{"compound": "Ga₂O₃", "space_group": "C2/m", "system": "monoclinic β-Ga₂O₃ type, a > c > b, β = 104°, under uniaxial compressive stress along [001]", "method": "r2SCAN", "remark": "past the first instability in r2SCAN", "[010] lateral strain at a longitudinal compressive strain of 24% [%]": -0.8, "[010] lateral strain at a longitudinal compressive strain of 24.2% [%]": -0.9, "[010] lateral strain at a longitudinal compressive strain of 24.5% [%]": -0.8, "[010] lateral strain at a longitudinal compressive strain of 25% [%]": -0.9, "[010] lateral strain at a longitudinal compressive strain of 25.5% [%]": -1.2, "[010] lateral strain at a longitudinal compressive strain of 26% [%]": -1.8}
{"compound": "Be", "space_group": "P6₃/mmc", "system": "under uniaxial tension along [101̄0], all other stress components relaxed", "method": "r2SCAN", "lateral strain in the [1̄21̄0] direction at 15% elongation [%]": -0.1, "lateral strain in the [1̄21̄0] direction at 17.5% elongation [%]": -0.2, "lateral strain in the [1̄21̄0] direction at 20% elongation [%]": -0.5, "lateral strain in the [1̄21̄0] direction at 22.5% elongation [%]": -0.8, "lateral strain in the [1̄21̄0] direction at 25% elongation [%]": -1.1, "lateral strain in the [1̄21̄0] direction at 27.5% elongation [%]": -1.4}
{"compound": "BaF₂", "space_group": "Fm3̄m", "system": "fluorite structure, uniaxial tension along [110], all other stress components relaxed", "method": "r2SCAN", "lateral strain ε_lat normal to the plane containing the load axis and [001] at 1% longitudinal tensile strain [%]": -0.3, "lateral strain ε_lat normal to the plane containing the load axis and [001] at 2.5% longitudinal tensile strain [%]": -0.7, "lateral strain ε_lat normal to the plane containing the load axis and [001] at 5% longitudinal tensile strain [%]": -1.4, "lateral strain ε_lat normal to the plane containing the load axis and [001] at 7.5% longitudinal tensile strain [%]": -2.1, "lateral strain ε_lat normal to the plane containing the load axis and [001] at 10% longitudinal tensile strain [%]": -2.6, "lateral strain ε_lat normal to the plane containing the load axis and [001] at 12.5% longitudinal tensile strain [%]": -3.2}
{"compound": "HfB₂", "space_group": "P6/mmm", "system": "AlB₂-type, uniaxial tension along [101̄0], other stress components relaxed", "method": "r2SCAN", "lateral strain in the [1̄21̄0] direction at 12.5% elongation [%]": -1.1, "lateral strain in the [1̄21̄0] direction at 13.8% elongation [%]": -1.2, "lateral strain in the [1̄21̄0] direction at 15% elongation [%]": -1.3}
{"compound": "TiO₂", "space_group": "I4₁/amd", "system": "anatase structure, uniaxial tension along [100], all other stress components relaxed", "method": "r2SCAN", "remark": "past the first instability in r2SCAN", "lateral strain in the [010] direction at 5% elongation [%]": -1.0, "lateral strain in the [010] direction at 7.5% elongation [%]": -1.4, "lateral strain in the [010] direction at 10% elongation [%]": -1.8, "lateral strain in the [010] direction at 12.5% elongation [%]": -2.1, "lateral strain in the [010] direction at 15% elongation [%]": -2.4, "lateral strain in the [010] direction at 17.5% elongation [%]": -2.6}
{"compound": "ScAl₃", "space_group": "Pm3̄m", "system": "L12 phase, under P = 4 GPa, tensile loading along [111], remaining stress components relaxed, stress and strain referred to the hydrostatically compressed state", "method": "r2SCAN", "remark": "past the first instability in r2SCAN", "lateral strain ε_lat normal to the plane containing the load axis and [11̄0] at 32.5% longitudinal tensile strain [%]": -2.1}
{"compound": "AlNi", "space_group": "Pm3̄m", "system": "under uniaxial compression along [100], all other stress components relaxed", "method": "r2SCAN", "remark": "past the first instability in r2SCAN", "[010] lateral strain at a longitudinal compressive strain of 10% [%]": 4.0}
{"compound": "AlCo", "space_group": "Pm3̄m", "system": "under uniaxial tension along [211], all other stress components relaxed", "method": "r2SCAN", "remark": "run without spin, though a magnetic state lies lower at the highest stress", "lateral strain in the [011̄] direction at 15% elongation [%]": -5.2, "lateral strain in the [011̄] direction at 17.5% elongation [%]": -6.5, "lateral strain in the [011̄] direction at 20% elongation [%]": -7.9, "lateral strain in the [011̄] direction at 22.5% elongation [%]": -9.4}